- mono-Cl-terminated Si(100)-(2×1) (one Cl bonded to each dimer atom), etch step (*Ge)2(*SiCl)SiCl + HCl(g) → (*Ge)2SiCl2 + *SiHCl (HCl breaking the Si-Si dimer bond; Ge in place of two of the site's Si neighbours), A = 1.18 nm² per surface cell: ωB97M-V//r²SCAN+rVV10 (remark: not checked against measurements) adsorption energy before reaction (negative if bound) -0.15 eV, reaction energy (from the separated reactants to the product) -0.23 eV
- otherwise H-terminated Si(001)-(2×1), reaction Si3H8(g) → SiH(SiH3)2* + H* (dissociative adsorption) at the two atoms of one dimer (bare Ge and bare Ge), lateral cell area of 2.36 nm²: ωB97M-V//r²SCAN+rVV10 (remark: not checked against measurements) adsorption energy before reaction (negative if bound) -0.66 eV, reaction energy (from the separated reactants to the product) -2.30 eV
- H-passivated Si(001)-2×1, except at the reaction site, with a single Ga atom in the closest non-bonded top-layer site of the same type, reaction B2H6(g) → BH3* + BH3(g) (dissociative adsorption) at the two atoms of one dimer (bare Si and bare Si), H-free Ga, 2.36 nm² cell: RPBE//r²SCAN+rVV10 (remark: not checked against measurements) adsorption energy before reaction (negative if bound) 0.06 eV, reaction energy (from the separated reactants to the separated products) 0.17 eV
- α-cristobalite SiO2(101) with 4.9 single silanols per nm², etch step (*O)SiF3 + COF2(g) → *OCOF + SiF4(g) (COF2 breaking the last Si-O back bond; once the site has reacted with 2 HF), 1.63 nm² cell: rev-vdW-DF2//r²SCAN+rVV10 (remark: not checked against measurements) adsorption energy before reaction (negative if bound) -0.31 eV, reaction energy (from the separated reactants to the separated products) -0.32 eV, reaction energy (from the separated reactants to the separated products, at the best site found) -0.40 eV, reaction energy (from the separated reactants to the adsorbed products, before desorption) -0.48 eV, desorption energy of the gaseous product 0.16 eV
- OH-terminated α-Al$_2$O$_3$(0001) with a bridging-OH coverage of 15.3 per nm², reaction O-H* + Ta(NMe2)5 → O-Ta(NMe2)4* + HNMe2 (first ligand exchange), lateral cell area of 1.37 nm²: r²SCAN+rVV10 (remark: not checked against measurements) adsorption energy before reaction (negative if bound) -0.90 eV, reaction energy (from the separated reactants to the separated products, at the best site found) -0.92 eV, reaction energy (from the separated reactants to the adsorbed products, before desorption) 0.30 eV
- otherwise hydrogen-terminated 4H-SiC(0001) surface with steps one bilayer high, reaction Al(CH3)3(g) → Al(CH3)2* + CH3* (dissociative adsorption; Al(CH3)2 goes to the C atom and CH3 to the Si atom) at an atom of a step's edge and the lower terrace's nearest (bare C and bare Si), lateral cell area of 2.62 nm²: RPBE//r²SCAN+rVV10 (remark: not checked against measurements) adsorption energy before reaction (negative if bound) 0.21 eV, reaction energy (from the separated reactants to the product) -2.23 eV
- Cl-covered Ge(110), reaction P(SiH3)3(g) + Cl* → P(SiH3)2* + SiH3Cl(g) (exchange with a surface group; the two bonds swap partners) at a surface Ge atom, 1.36 nm² cell: RPBE//r²SCAN+rVV10 (remark: not checked against measurements; includes the strain of a crowded layer) adsorption energy before reaction (negative if bound) 0.18 eV, reaction energy (from the separated reactants to the separated products) 0.51 eV, reaction energy (from the separated reactants to the adsorbed products, before desorption) 3.58 eV
- clean AlN(10-10), reaction AlCl3(g) → AlCl2* + Cl* (dissociative adsorption; AlCl2 goes to the N atom and Cl to the Al atom) at two bonded surface atoms (bare Al and bare N), 1.23 nm² cell: HSE06-D3(BJ)//r²SCAN+rVV10 (remark: not checked against measurements) adsorption energy before reaction (negative if bound) -4.66 eV, reaction energy (from the separated reactants to the product) -4.74 eV